[transition-state theory on optB88-vdW//r2SCAN+rVV10 (no better than guessing on published processes)] bare ruthenium (0001) substrate compared with AlN(0001) whose uppermost Al sites are 75% NH₂-capped and 25% NH₃-capped, initial uptake of bis(ethylcyclopentadienyl)ruthenium after the inhibitor butylphosphonic acid (100 Pa; a layer with a one-molecule gap in each cell wherever it stays), at 10 Pa precursor (remark: r2SCAN+rVV10 missed its lab check on sticking probabilities; first steps on ideal surfaces, not a film's selectivity; this approach missed its lab check on selectivity; uptake on AlN may be too low; uptake on Ru(0001) is rough): log10 of the uptake rate on Ru(0001) over that on AlN (150 °C) = 14.3, log10 of the uptake rate on Ru(0001) over that on AlN (250 °C) = 11.3